Calculations on silicon nitride Si-N hydrolysis (aqueous, H$_2$PO$_4$⁻-assisted, cluster model Si(OH)$_3$-NHSiH$_3$) (plus 3 explicit H2O, etchant conc. 1 M, proceeding associatively on a path other than the lowest found) with LC-ωPBE-D3(BJ)/SMD//B3LYP-D4 (remark: this method missed its lab check; ωB97M-V's Si-N barriers are far below those from measured etch rates) yield a Gibbs free energy of activation ΔG‡ at 25 °C for the greatest climb from the reactants or any previously reached minimum of 60.1 kJ mol⁻¹.

Calculations on aqueous-phase Si–N bond cleavage by H2O in the silicon nitride model cluster Si(OH)$_3$-NH$_2$ (competing associative path, not the lowest found, 4 extra explicit waters, pure water) with DLPNO-CCSD(T)/CBS//B3LYP-D4 plus ωB97M-V/SMD solvation (remark: this method missed its lab check; ωB97M-V's Si-N barriers are far below those from measured etch rates) yield a Gibbs free energy of activation ΔG‡ at 25 °C for the greatest climb from the reactants or any previously reached minimum of 73.1 kJ mol⁻¹.

Calculations on the reaction of HF with GeH(SiH$_3$)$_2$–SiH$_3$ (model compound for SiGe) that cleaves the Ge–Si linkage in aqueous solution (3 extra explicit H2O, [etchant] = 1 M, direct route, no adduct) with LC-ωPBE-D3(BJ)/SMD//B3LYP-D4 (remark: this method missed its lab check; ωB97M-V's barriers for Ge and SiGe are far above those from measured etch rates) yield a Gibbs free energy of activation ΔG‡ at 25 °C for the greatest climb from the reactants or any previously reached minimum of 195.2 kJ mol⁻¹ and a lg(k/s⁻¹) per bond from Eyring theory at 25 °C and c(etchant) = 1 mol/L of -21.4.

With DLPNO-CCSD(T)/CBS//B3LYP-D4 plus ωB97M-V/SMD solvation, we obtain for the oxidation of the Ge–Si linkage in the SiGe model compound GeH$_2$(SiH$_3$)–SiH$_3$ with AcOOH in H2O (+3 explicit H2O, 1 M etchant, 1-step oxidation) (remark: this method missed its lab check; ωB97M-V's barriers for Ge and SiGe are far above those from measured etch rates) a Gibbs free energy of activation ΔG‡ at 25 °C for the greatest climb from the reactants or any previously reached minimum of 114.5 kJ mol⁻¹ and a lg(k/s⁻¹) per bond from Eyring theory at 25 °C and c(etchant) = 1 mol/L of -7.3.

Calculations on the reaction of H$_3$PO$_4$ with ZrF$_3$–OZr(OH)$_3$ (model compound for ZrO$_2$) that cleaves the Zr–O linkage in aqueous solution (3 further explicit waters, etchant at 1 mol/L, a second alternative to the lowest path found, a path on which the metal first binds the new group) with PBE0-D3(BJ)/SMD//B3LYP-D4 (remark: this method missed its lab check; the metal has fewer neighbors than in many solids, so may react far more easily than its film; the metal may hold too few waters; ωB97M-V's barriers on metals are below measured ones; forms with a further bridge, which can be much lower, were left out) yield a Gibbs free energy of activation ΔG‡ at 25 °C for the greatest climb from the reactants or any previously reached minimum of 59.4 kJ mol⁻¹.

Calculations on the aqueous cleavage of the Y-O bond of Y(OH)2(H2O)-OY(OH)2(H2O) (a cluster model of Y2O3) by HF (3 further explicit waters, etchant at 1 mol/L, a path on which the metal first binds the new group) with LC-ωPBE-D3(BJ)/SMD//B3LYP-D4 (remark: this method missed its lab check; the metal has fewer neighbors than in many solids, so may react far more easily than its film; the metal may hold too few waters; ωB97M-V's barriers on metals are below measured ones; forms with a further bridge, which can be much lower, were left out) yield a Gibbs free energy of activation ΔG‡ at 25 °C for the greatest climb from the reactants or any previously reached minimum of 32.7 kJ mol⁻¹ and a lg(k/s⁻¹) per bond from Eyring theory at 25 °C and c(etchant) = 1 mol/L of 7.1.

Calculations on aqueous-phase Si–Ge bond scission in the SiGe cluster model SiH$_2$(GeH$_3$)-GeH$_3$ by HF in the presence of acetic acid (explicit solvation by 3 extra waters, 1 molar etchant in preassociated form, associative channel) with r²SCAN-D4/SMD//B3LYP-D4 (remark: this method missed its lab check; ωB97M-V's barriers for Ge and SiGe are far above those from measured etch rates) yield a Gibbs free energy of activation ΔG‡ at 25 °C for the greatest climb from the reactants or any previously reached minimum of 94.5 kJ mol⁻¹ and a log10 of the per-bond transition state theory rate in s⁻¹ at 25 °C with 1 M preformed etchant complex of -3.8.

Calculations on the reaction of HCl with Si(OSiH$_3$)$_2$(OH)–OSiH$_3$ (model compound for SiO$_2$) that cleaves the Si–O linkage in aqueous solution (associative alternative to the most favorable pathway found, 1 M etchant as a preformed complex, 3 added explicit waters) with PBE0-D3(BJ)/SMD//B3LYP-D4 (remark: this method missed its lab check) yield a Gibbs free energy of activation ΔG‡ at 25 °C for the greatest climb from the reactants or any previously reached minimum of 97.3 kJ mol⁻¹.

With ωB97M-V/C-PCM//B3LYP-D4, we obtain for the oxidation of the Ge–Ge bond in the germanium cluster model Ge(GeH$_3$)$_2$(OH)–GeH$_3$ by peracetic acid in aqueous solution (+3 explicit H2O, 1 M etchant, 1-step oxidation) (remark: this method missed its lab check; B3LYP-D4 and ωB97M-V disagree, so the saddle may be misplaced; probably too high, as this functional overestimates saddles with a long O-O bond; ωB97M-V's barriers for Ge and SiGe are far above those from measured etch rates) a Gibbs free energy of activation ΔG‡ at 25 °C for the greatest climb from the reactants or any previously reached minimum of 135.3 kJ mol⁻¹ and a lg(k/s⁻¹) per bond from Eyring theory at 25 °C and c(etchant) = 1 mol/L of -10.9.

With LC-ωPBE-D3(BJ)/SMD//B3LYP-D4, we obtain for the splitting of the Ge-Ge bond by HF under aqueous conditions in the Ge(GeH$_3$)$_2$(OH)-GeH$_3$ cluster representing germanium (with 3 extra explicit water molecules and 1 M etchant, via a direct route with no adduct, other than the lowest route identified) (remark: this method missed its lab check; rough, as a constrained structure stands in for a saddle; ωB97M-V's barriers for Ge and SiGe are far above those from measured etch rates) a Gibbs free energy of activation ΔG‡ at 25 °C for the greatest climb from the reactants or any previously reached minimum of 158.8 kJ mol⁻¹.

Calculations on the aqueous cleavage of the Si-O bond of Si(OH)2(O⁻)-OSiH3 (a cluster model of SiO2 in an alkali) by HF with H3O⁺ (explicit solvation by 3 extra waters, 1 molar etchant in preassociated form, associative channel) with LC-ωPBE-D3(BJ)/SMD//B3LYP-D4 (remark: this method missed its lab check) yield a Gibbs free energy of activation ΔG‡ at 25 °C for the greatest climb from the reactants or any previously reached minimum of 35.1 kJ mol⁻¹ and a log10 of the per-bond transition state theory rate in s⁻¹ at 25 °C with 1 M preformed etchant complex of 6.6.

Calculations on the aqueous-phase hydrolysis of the Ge-O linkage by H$_3$O⁺ in the GeH$_2$(SiH$_3$)-OH cluster representing SiGe (with 3 extra explicit water molecules and 1 M etchant, via an associative route) with ωB97M-V/SMD//B3LYP-D4 (remark: this method missed its lab check) yield a Gibbs free energy of activation ΔG‡ at 25 °C for the greatest climb from the reactants or any previously reached minimum of 32.3 kJ mol⁻¹, a lg(k/s⁻¹) per bond from Eyring theory at 25 °C and c(etchant) = 1 mol/L of 7.1 and a log10 of the dilute-limit bimolecular TST rate constant per bond in M⁻¹ s⁻¹ at 25 °C of 7.1.

Calculations on the attack of HF$_2$⁻, accompanied by NH$_4$⁺, that cleaves the Si–O bond of Si(OH)F$_2$-OSiH$_3$ (a molecular model of SiO$_2$) in water (explicit solvation by 3 extra waters, 1 molar etchant in preassociated form, associative channel) with PBE0-D3(BJ)/SMD//B3LYP-D4 (remark: this method missed its lab check) yield a Gibbs free energy of activation ΔG‡ at 25 °C for the greatest climb from the reactants or any previously reached minimum of 47.3 kJ mol⁻¹ and a log10 of the per-bond transition state theory rate in s⁻¹ at 25 °C with 1 M preformed etchant complex of 4.5.

With ωB97M-V/C-PCM//B3LYP-D4, we obtain for the Si–H bond-breaking reaction of the model silicon cluster SiH(SiH$_3$)$_2$-H with OH⁻ in water (with 4 extra explicit water molecules and 1 M etchant, via an associative route) (remark: this method missed its lab check) a Gibbs free energy of activation ΔG‡ at 25 °C for the greatest climb from the reactants or any previously reached minimum of 69.0 kJ mol⁻¹ and a lg(k/s⁻¹) per bond from Eyring theory at 25 °C and c(etchant) = 1 mol/L of 0.7.

With LC-ωPBE-D3(BJ)/SMD//B3LYP-D4, we obtain for the scission by HF(aq) with H$_3$PO$_4$(aq) of the Si–N bond in the Si(NH$_2$)$_2$F-NHSiH$_3$ cluster model of SiN_x (explicit solvation by 3 extra waters, 1 molar etchant in preassociated form, associative channel) (remark: this method missed its lab check; probably overstates the barrier, as another protonated group would leave first; ωB97M-V's Si-N barriers are far below those from measured etch rates) a Gibbs free energy of activation ΔG‡ at 25 °C for the greatest climb from the reactants or any previously reached minimum of 44.9 kJ mol⁻¹ and a log10 of the per-bond transition state theory rate in s⁻¹ at 25 °C with 1 M preformed etchant complex of 4.9.

With r²SCAN-D4/SMD//B3LYP-D4, we obtain for Si–H bond scission by OH⁻(aq) in the SiGe model cluster SiH(GeH$_3$)$_2$–H (with 3 extra explicit water molecules and 1 M etchant, via an associative route) (remark: this method missed its lab check) a Gibbs free energy of activation ΔG‡ at 25 °C for the greatest climb from the reactants or any previously reached minimum of 67.6 kJ mol⁻¹ and a lg(k/s⁻¹) per bond from Eyring theory at 25 °C and c(etchant) = 1 mol/L of 1.0.

Calculations on the aqueous cleavage of the Ge-Te bond of GeH2(OH)-TeGeH3 (a cluster model of GeTe) by HF (3 further explicit waters, etchant at 1 mol/L, associative path) with PBE0-D3(BJ)/SMD//B3LYP-D4 (remark: this method missed its lab check) yield a Gibbs free energy of activation ΔG‡ at 25 °C for the greatest climb from the reactants or any previously reached minimum of 66.0 kJ mol⁻¹ and a lg(k/s⁻¹) per bond from Eyring theory at 25 °C and c(etchant) = 1 mol/L of 1.2.

Calculations on the cleavage of the Si–C bond in Si(OH)$_2$F-CH$_2$SiH$_3$ (model cluster for SiC or SiCO) by aqueous F⁻ (with 3 extra explicit water molecules and 1 M etchant, via an associative route) with LC-ωPBE-D3(BJ)/SMD//B3LYP-D4 (remark: this method missed its lab check) yield a Gibbs free energy of activation ΔG‡ at 25 °C for the greatest climb from the reactants or any previously reached minimum of 162.8 kJ mol⁻¹ and a lg(k/s⁻¹) per bond from Eyring theory at 25 °C and c(etchant) = 1 mol/L of -15.7.

Calculations on Si–O bond cleavage in SiF$_3$-OSiH$_3$ (SiO$_2$ cluster model) by two HF molecules in aqueous solution (associative alternative to the most favorable pathway found, 1 M etchant as a preformed complex, 3 added explicit waters) with ωB97M-V/C-PCM//B3LYP-D4 (remark: this method missed its lab check) yield a Gibbs free energy of activation ΔG‡ at 25 °C for the greatest climb from the reactants or any previously reached minimum of 69.6 kJ mol⁻¹.

Calculations on the wet-etch step in which aqueous OH⁻ breaks the Si-Sn bond of the SiGeSn cluster model SiF$_3$-SnH$_3$ (with 3 extra explicit water molecules and 1 M etchant, via an associative route) with DLPNO-CCSD(T)/CBS//B3LYP-D4 plus ωB97M-V/SMD solvation (remark: this method missed its lab check; rough, as its top isn't a saddle) yield a Gibbs free energy of activation ΔG‡ at 25 °C for the greatest climb from the reactants or any previously reached minimum of 38.2 kJ mol⁻¹ and a lg(k/s⁻¹) per bond from Eyring theory at 25 °C and c(etchant) = 1 mol/L of 6.1.

Calculations on F⁻-induced Si–Si bond breaking in water at a Si(OH)$_2$-Si edge position of the H-passivated Si10 cage mimicking Si(100) (with 3 extra explicit water molecules and 1 M etchant, via an associative route) with PBE0-D3(BJ)/SMD//B3LYP-D4 (remark: this method missed its lab check) yield a Gibbs free energy of activation ΔG‡ at 25 °C for the greatest climb from the reactants or any previously reached minimum of 41.2 kJ mol⁻¹ and a lg(k/s⁻¹) per bond from Eyring theory at 25 °C and c(etchant) = 1 mol/L of 5.6.

With PBE0-D3(BJ)/SMD//B3LYP-D4, we obtain for Ga–As bond scission in aqueous Ga(OH)$_2$(H$_2$O)-AsH$_2$, a molecular model of GaAs, by H2O with the aid of NH$_3$ (reactants plus 3 explicit H2O, etchant conc. 1 M, hydrolysis route) (remark: this method missed its lab check; the metal has fewer neighbors than in many solids, so may react far more easily than its film; the metal may hold too few waters; ωB97M-V's barriers on metals are below measured ones) an activation free energy at 25 °C (largest rise from the reactants or any earlier minimum, on or off the pathway) of 84.8 kJ mol⁻¹ and a lg(k/s⁻¹) per bond from Eyring theory at 25 °C and c(etchant) = 1 mol/L of -2.1.

Calculations on aqueous-phase Si–N bond cleavage by H2O in the silicon nitride model cluster Si(NH$_2$)(OH)$_2$-NH$_2$ (3 further explicit waters, in pure water, a second alternative to the lowest path found, associative path) with LC-ωPBE-D3(BJ)/SMD//B3LYP-D4 (remark: this method missed its lab check; ωB97M-V's Si-N barriers are far below those from measured etch rates) yield a Gibbs free energy of activation ΔG‡ at 25 °C for the greatest climb from the reactants or any previously reached minimum of 56.2 kJ mol⁻¹.

With r²SCAN-D4/SMD//B3LYP-D4, we obtain for the aqueous-phase hydrolysis of the Ge-O linkage by H$_3$O⁺ in the Ge(OH)$_3$-OGe(OH)$_3$ cluster representing GeO$_2$ (plus 3 explicit H2O, etchant conc. 1 M, proceeding associatively on a path other than the lowest found) (remark: this method missed its lab check; probably too high, as the hydronium must stay beside the bond) a Gibbs free energy of activation ΔG‡ at 25 °C for the greatest climb from the reactants or any previously reached minimum of 44.6 kJ mol⁻¹.

With r²SCAN-D4/SMD//B3LYP-D4, we obtain for the aqueous cleavage of the Si-Ge bond of Si(GeH3)(OH)2-GeH3 (a cluster model of SiGe) by NH3 (3 further explicit waters, etchant at 1 mol/L, associative path) (remark: this method missed its lab check; ωB97M-V's barriers for Ge and SiGe are far above those from measured etch rates) a Gibbs free energy of activation ΔG‡ at 25 °C for the greatest climb from the reactants or any previously reached minimum of 68.3 kJ mol⁻¹ and a lg(k/s⁻¹) per bond from Eyring theory at 25 °C and c(etchant) = 1 mol/L of 0.8.

Calculations on the cleavage of the Si–N bond in the silicon nitride model cluster Si(OH)$_3$-N(SiH$_3$)$_2$ by aqueous HF$_2$⁻ in the presence of NH$_4$⁺ (associative alternative to the most favorable pathway found, 1 M etchant as a preformed complex, 3 added explicit waters) with ωB97M-V/SMD//B3LYP-D4 (remark: this method missed its lab check; ωB97M-V's Si-N barriers are far below those from measured etch rates) yield a Gibbs free energy of activation ΔG‡ at 25 °C for the greatest climb from the reactants or any previously reached minimum of 70.0 kJ mol⁻¹.

Calculations on Si-O bond breaking by NH$_2$O⁻ in the water-solvated Si(OSiH$_3$)$_2$(CH$_3$)-OSiH$_3$ cluster model of a low-permittivity organosilicate (with 3 extra explicit water molecules and 1 M etchant, via an associative route) with PBE0-D3(BJ)/SMD//B3LYP-D4 (remark: this method missed its lab check) yield a Gibbs free energy of activation ΔG‡ at 25 °C for the greatest climb from the reactants or any previously reached minimum of 57.4 kJ mol⁻¹ and a lg(k/s⁻¹) per bond from Eyring theory at 25 °C and c(etchant) = 1 mol/L of 2.7.

With LC-ωPBE-D3(BJ)/SMD//B3LYP-D4, we obtain for the aqueous cleavage of the Ge-Si bond of GeF3-SiH3 (a cluster model of SiGe) by HF (3 further explicit waters, etchant at 1 mol/L, associative path) (remark: this method missed its lab check; ωB97M-V's barriers for Ge and SiGe are far above those from measured etch rates) a Gibbs free energy of activation ΔG‡ at 25 °C for the greatest climb from the reactants or any previously reached minimum of 184.0 kJ mol⁻¹ and a lg(k/s⁻¹) per bond from Eyring theory at 25 °C and c(etchant) = 1 mol/L of -19.4.

With PBE0-D3(BJ)/SMD//B3LYP-D4, we obtain for the oxidation of the Si–Ge linkage in the SiGe model compound SiH$_2$(GeH$_3$)–GeH$_3$ with AcOOH in H2O (+3 explicit H2O, 1 M etchant, 1-step oxidation) (remark: this method missed its lab check; ωB97M-V's barriers for Ge and SiGe are far above those from measured etch rates) a Gibbs free energy of activation ΔG‡ at 25 °C for the greatest climb from the reactants or any previously reached minimum of 104.9 kJ mol⁻¹ and a lg(k/s⁻¹) per bond from Eyring theory at 25 °C and c(etchant) = 1 mol/L of -5.6.

With r²SCAN-D4/SMD//B3LYP-D4, we obtain for the splitting of Si(OH)$_3$-OH at its Si-O bond by H$_3$PO$_4$ with water as the solvent (with 3 extra explicit water molecules and 1 M etchant, via an associative route) (remark: this method missed its lab check) a Gibbs free energy of activation ΔG‡ at 25 °C for the greatest climb from the reactants or any previously reached minimum of 52.1 kJ mol⁻¹ and a lg(k/s⁻¹) per bond from Eyring theory at 25 °C and c(etchant) = 1 mol/L of 3.7.

With r²SCAN-D4/SMD//B3LYP-D4, we obtain for the reaction of H$_3$PO$_4$ with Al(OH)$_2$(H$_2$O)–OAl(OH)$_2$(H$_2$O) (model compound for Al$_2$O$_3$) that cleaves the Al–O linkage in aqueous solution (3 additional explicit water molecules, 1 M etchant, alternative to the lowest pathway found, incoming group binds to the metal first) (remark: this method missed its lab check; the metal has fewer neighbors than in many solids, so may react far more easily than its film; the metal may hold too few waters; ωB97M-V's barriers on metals are below measured ones; forms with a further bridge, which can be much lower, were left out) a Gibbs free energy of activation ΔG‡ at 25 °C for the greatest climb from the reactants or any previously reached minimum of 47.8 kJ mol⁻¹.

Calculations on the aqueous cleavage of the Ge-Ge bond of Ge(GeH3)(OH)2-GeH3 (a cluster model of germanium) by water (helped by HF) (3 further explicit waters, etchant at 1 mol/L, direct path with no adduct) with LC-ωPBE-D3(BJ)/SMD//B3LYP-D4 (remark: this method missed its lab check; ωB97M-V's barriers for Ge and SiGe are far above those from measured etch rates) yield a Gibbs free energy of activation ΔG‡ at 25 °C for the greatest climb from the reactants or any previously reached minimum of 160.6 kJ mol⁻¹ and a lg(k/s⁻¹) per bond from Eyring theory at 25 °C and c(etchant) = 1 mol/L of -15.3.